Simulation summary

Calculations on SiH<sub>3</sub>Cl(ads) → SiH<sub>2</sub>Cl(ads) + H(ads) on Me-amd-precovered (3.2 nm⁻²) Co/Si-terminated CoSi(100) (1.56 nm² cell, Me-amd: N,N'-dimethylacetamidinate) with optB88-vdW//rev-vdW-DF2 (remark: the same calculation in rev-vdW-DF2 missed its lab check on clean surfaces' barriers; the layer has a lower arrangement that the search missed; the surface itself rearranges; the layer rearranges into a higher form than its reference, and a lower one may exist; the clean surface's cell may differ in width) yield a ΔE<sub>TS</sub> relative to the clean surface (gas-phase reference for both) of 0.67 eV.
Calculations on a B–K defect pair (B<sub>Si</sub>–K<sub>i</sub>) in low quartz (SiO<sub>2</sub>) (charge +1, spin 1/2, about C1 symmetry, nucleus: O with 1 Si at 1.65 Å and 1 K at 2.44 Å, with the most spin) with DFT-HSE06 yield an atomic p spin population ρ<sub>p</sub> (PAW sphere) of 0.709 electrons.
Calculations on the ligand transfer O* + CH3COCl → O-CO(CH3)* + Cl*, which hands Cl to a top Zn atom (originally bonded to 3 O) on unmodified (10-10) surface of B4-type (wurtzite) ZnO (1.34 nm² supercell) with HSE06-D3(BJ)//r2SCAN+rVV10 (remark: not checked against measurements) yield a pre-reaction adsorption energy, negative for a bound state of -0.91 eV, a ΔE<sub>rxn</sub> (separated reactants → product) of -3.03 eV and a lowest reaction energy found among the sites, separated reactants to product of -3.11 eV.
Calculations on interfacial S in the Ir(111)/N-TaN(0001) coincidence interface (N-terminated TaN, WC structure type) (A = 1.02 nm² per solute, coincidence lattice of 16:13 surface meshes, azimuthal rotation 13.9°, TaN strained by 2.7% and 2.7%) with DFT-r2SCAN (remark: not checked against measurements; an idealized interface, with no sites tried inside the TaN; the fracture surfaces are metastable; the host has moments that may be an artifact) yield a surface segregation energy E<sub>seg</sub>^surf relative to substitution in bulk Ir, solute on the TaN fracture surface (negative if bound) of -4.04 eV.